At the DD-RSH-CAM + a hydrogenic model with r²SCAN's band mass level, Cu on the Ge site in α-GeTe (remark: spin-orbit coupling matters here, and is left out; less sure for a partly filled d or f shell; this method missed its lab check) shows an E(0/−) - E_VBM of 0.00 eV and an E_CBM - E(0/−) of 0.55 eV.
According to hybrid DFT (HSE06), Ta on Hf's site in HfO2 in Pca21 (net spin 1 μB at charge -4 and 0 μB at charge -5) (remark: an unsure charge correction; the host itself traps this carrier about as well) has an E(4−/5−) - E_VBM of 5.74 eV and an E_CBM - E(4−/5−) of 0.35 eV.
According to r²SCAN with HSE06 band edges, an interstitial Ar atom in sapphire (Al2O3) (remark: the carriers may be the host's own; a lower state may be missing; the guest may have taken a host atom's site; an unsure finite-size correction; the host's gap may be too narrow; the carriers probably lie mostly on the host's atoms) has an E(3+/2+) - E_VBM of 1.62 eV and an E_CBM - E(3+/2+) of 6.49 eV.
According to hybrid DFT (HSE06), O_i defect in amorphous In-Ga oxide, cation ratio In:Ga = 1:5 (at a site where it rests at charge 0 as a peroxide ion, with O bonded to Ga at 1.88 Å, Ga at 1.96 Å, and O bonded to Ga at 1.87 Å) (remark: a learned potential made the glass; not checked against measurements, and a related check on crystals missed; one site in one model) has an E(0/2−) - E_VBM of 1.59 eV.
According to DD-r²SCAN, a pair made of F on the C site and an interstitial F atom in 4H-SiC (lowest-energy configuration for each charge state) (remark: not checked against measurements) has an E(+/0) - E_VBM of 2.85 eV, a pressure coefficient of the (+1/0) charge transition level with respect to the valence band edge of 6 meV/GPa and a linear pressure coefficient of E_CBM − ε(+1/0) of -3 meV/GPa.
At the DD-r²SCAN level, an interstitial Pt atom in α-quartz SiO2 in P3_221, #154 (lowest-energy configuration for each charge state) (remark: not checked against measurements) shows an E(+/0) - E_VBM of 5.63 eV, a pressure coefficient of the (+1/0) charge transition level with respect to the valence band edge of 41 meV/GPa and a linear pressure coefficient of E_CBM − ε(+1/0) of 88 meV/GPa.
At the r²SCAN+rVV10 level, Fe interstitial inside the layer of free-standing monolayer 2H-MoTe2 (remark: such values missed their lab check) shows an E(2+/+) - E_VBM of -0.55 eV, an E_CBM - E(2+/+) of 1.73 eV, a vacuum-aligned ε(+2/+1) of -5.63 eV, an E(+/0) - E_VBM of 0.38 eV, an E_CBM - E(+/0) of 0.80 eV and a vacuum-aligned ε(+1/0) of -4.70 eV.
According to dielectric-dependent range-separated hybrid r²SCAN, substitutional vanadium at the Zr site in free-standing monolayer 1T-ZrSe2 (remark: depends on the cell's size; a charge is only barely stable; such values missed their lab check) has an E(2+/+) - E_VBM of 0.14 eV, an E_CBM - E(2+/+) of 1.68 eV and a vacuum-aligned ε(+2/+1) of -6.35 eV.
According to r²SCAN+rVV10, the Ti interstitial embedded within the layer of free-standing monolayer InSe (remark: the same atoms are lower as another defect; such values missed their lab check) has an E(+/0) - E_VBM of 1.00 eV, an E_CBM - E(+/0) of 1.07 eV, a vacuum-aligned ε(+1/0) of -5.27 eV, an E(0/−) - E_VBM of 1.84 eV, an E_CBM - E(0/−) of 0.23 eV and a vacuum-aligned ε(0/-1) of -4.43 eV.
At the hybrid DFT (HSE06) level, an interstitial Al atom in ZrO2 in P4_2/nmc, #137 (remark: a lower state may be missing; the host's gap may be too narrow; this method missed its lab check) shows an E(3+/+) - E_VBM of 5.04 eV and an E_CBM - E(3+/+) of 0.69 eV.
According to DFT (r2SCAN), P on N's site in beta-Si3N4 in P63/m (on the N site with 3 Si neighbours at a mean 1.74 Å, net spin 1 μB at charge -1 and 0 μB at charge -2, in a metastable form at charge -2) (remark: one charge is never the lowest (negative U); this method missed its lab check) has an E(−/2−) - E_VBM of 4.55 eV and an E_CBM - E(−/2−) of 0.44 eV.
At the DD-RSH-CAM level, an interstitial Co atom in GaP (remark: a lower state may be missing; less sure for a partly filled d or f shell; this method missed its lab check) shows an E(2+/+) - E_VBM of 0.50 eV and an E_CBM - E(2+/+) of 1.81 eV.
At the rev-vdW-DF2 level, free-standing GaSe monolayer with an Se adatom (remark: the same atoms are lower as another defect; such values missed their lab check) shows an E(−/2−) - E_VBM of 2.56 eV, an E_CBM - E(−/2−) of -0.69 eV and a vacuum-aligned ε(-1/-2) of -3.46 eV.
According to DD-RSH-CAM, Ru on the Al site in rhombohedral LaAlO3 in R-3c, #167 (remark: not converged with the cell's size; less sure for a partly filled d or f shell; r2SCAN misplaces the host's 4f levels; the carriers may be the host's own; a charge may not be stable; the host's gap may be too wide) has an E(3+/2+) - E_VBM of 0.57 eV and an E_CBM - E(3+/2+) of 5.82 eV.
At the DFT (r2SCAN) level, Hg on the Ga site in InGaZnO4 in P2/m, #10 (chemically ordered cations, lowest-energy relaxed structure in each charge state) (remark: one charge would lose its carrier to a band; not checked against measurements) shows an E(+/0) - E_VBM of -0.13 eV, a pressure coefficient of the (+1/0) charge transition level with respect to the valence band edge of -2 meV/GPa and a linear pressure coefficient of E_CBM − ε(+1/0) of 22 meV/GPa.
According to HISS, a substitutional Ni impurity in Si (total magnetic moment 0 μB for q = 0 and 1 μB for q = -1) (remark: the spin is unsure; this method missed its lab check) has an E(0/−) - E_VBM of 0.71 eV and an E_CBM - E(0/−) of 0.72 eV. In the lab, Si (Fd-3m) shows a defect level above the valence band of 0.76 eV (for Ni, acceptor, upper of two levels) and a defect level below the conduction band of 0.43 eV (for Ni, acceptor).
According to r²SCAN+rVV10 with HSE06 band edges, an interstitial Ta atom in 1T-HfS2 in P-3m1, #164 (remark: a lower state may be missing; spin-orbit coupling matters here, and is left out; less sure for a partly filled d or f shell; may be too deep; only probably shallow) has an E(+/0) - E_VBM of 1.84 eV and an E_CBM - E(+/0) of 0.02 eV.
According to DD-RSH-CAM, K on Al's site in wurtzite AlN in P63mc has an E(−/2−) - E_VBM of 2.83 eV and an E_CBM - E(−/2−) of 3.56 eV.
At the r²SCAN with HSE06 band edges level, W on the Al site in ScAl7N8 in Cm, #8 (ordered compound, not a random alloy, Wyckoff site 2a, 4 × N at d_avg = 1.91 Å) (remark: spin-orbit coupling matters here, and is left out; less sure for a partly filled d or f shell; an unsure finite-size correction; the host's gap may be too narrow) shows an E(3+/2+) - E_VBM of 1.78 eV and an E_CBM - E(3+/2+) of 3.57 eV.
According to hybrid DFT (HSE06), Pd at the Se site of monolayer PdSe2 in the pentagonal phase (free-standing) (remark: such values missed their lab check) has an E(0/−) - E_VBM of 2.02 eV, an E_CBM - E(0/−) of 0.19 eV and a vacuum-aligned ε(0/-1) of -3.95 eV.
At the PBEsol on r²SCAN geometries level, an Ru atom inserted into amorphous MgSiO3 (average of the lowest-energy sites of the cells) (remark: not checked against measurements; a learned potential made the glass; inside a band) shows an E(4+/3+) - E_VBM of -0.07 eV.
At the r²SCAN+rVV10 level, interstitial O inside the layer in free-standing monolayer 2H-MoS2 (remark: the same atoms are lower as another defect; such values missed their lab check) shows an E(+/0) - E_VBM of -0.28 eV, an E_CBM - E(+/0) of 2.04 eV, a vacuum-aligned ε(+1/0) of -6.44 eV, an E(0/−) - E_VBM of 2.13 eV, an E_CBM - E(0/−) of -0.36 eV and a vacuum-aligned ε(0/-1) of -4.03 eV.
At the DD-r²SCAN level, a pair made of O on the N site and O on the N site in c-BN (lowest-energy configuration for each charge state) (remark: the pair may not be bound; not checked against measurements) shows an E(2+/0) - E_VBM of 4.54 eV, a pressure coefficient of the (+2/0) charge transition level with respect to the valence band edge of 9 meV/GPa and a linear pressure coefficient of E_CBM − ε(+2/0) of -5 meV/GPa.
According to r²SCAN with HSE06 band edges, an interstitial As atom in Y3Al5O12 garnet (remark: a lower state may be missing; an unsure finite-size correction; the host's gap may be too narrow) has an E(5+/3+) - E_VBM of 1.44 eV, an E_CBM - E(5+/3+) of 4.81 eV, an E(3+/+) - E_VBM of 3.52 eV and an E_CBM - E(3+/+) of 2.73 eV.
According to G0W0@r²SCAN + r²SCAN+rVV10 relaxation energies, Zr on the Ge site in alpha-GeSe in Pnma, #62 (remark: less sure for a partly filled d or f shell; not converged with the cell's size; not checked against measurements) has an E(2+/+) - E_VBM of 0.67 eV.
At the DD-RSH-CAM level, interstitial Al in Dy2O3 in Ia-3 (remark: a lower state may be missing; the host's gap may be too wide; this method missed its lab check; 4f levels left out) shows an E(3+/2+) - E_VBM of 5.08 eV, an E_CBM - E(3+/2+) of 1.66 eV, an E(0/−) - E_VBM of 6.17 eV and an E_CBM - E(0/−) of 0.57 eV.
At the DFT (r2SCAN) level, a pair made of N on the O site and Ti on the Ga site in beta-Ga2O3 in C2/m, #12 (lowest-energy configuration for each charge state) (remark: the pair may not be bound; not checked against measurements) shows an E(+/0) - E_VBM of 0.97 eV, a pressure coefficient of the (+1/0) charge transition level with respect to the valence band edge of -5 meV/GPa and a linear pressure coefficient of E_CBM − ε(+1/0) of 50 meV/GPa.
According to HISS, Tc on Ga's site in CuAu-I ordered InGaAs2 in P-4m2 (net spin 1 μB at charge +1 and 0 μB at charge 0) (remark: this method missed its lab check) has an E(+/0) - E_VBM of 0.29 eV and an E_CBM - E(+/0) of 0.65 eV.
At the HISS level, a vacancy of Zr in HfZrO4 in Pc (net spin 1 μB at charge -1 and 0 μB at charge -2) (remark: this method missed its lab check) shows an E(−/2−) - E_VBM of 2.38 eV and an E_CBM - E(−/2−) of 4.11 eV.
According to hybrid DFT (HSE06), an adatom of H on free-standing monolayer WS2 (2H) under 4% biaxial tension (remark: depends on the cell's size; the carrier is lower when delocalised; the same atoms are lower as another defect; such values missed their lab check) has an E(0/−) - E_VBM of 1.84 eV, an E_CBM - E(0/−) of -0.46 eV and a vacuum-aligned ε(0/-1) of -4.04 eV.
According to r²SCAN with HSE06 band edges, W on Ca's site in CaF2 in Fm-3m (remark: spin-orbit coupling matters here, and is left out; less sure for a partly filled d or f shell; an unsure finite-size correction; the carriers may be the host's own; a charge may not be stable; the host's gap may be too narrow) has an E(4+/3+) - E_VBM of 1.55 eV and an E_CBM - E(4+/3+) of 7.89 eV.
At the hybrid DFT (HSE06) level, an Al antisite on the As site in AlAs (lowest-energy configuration for each charge state) (remark: not checked against measurements) shows an E(+/0) - E_VBM of 0.75 eV, a pressure coefficient of the (+1/0) charge transition level with respect to the valence band edge of -4 meV/GPa and a linear pressure coefficient of E_CBM − ε(+1/0) of -18 meV/GPa.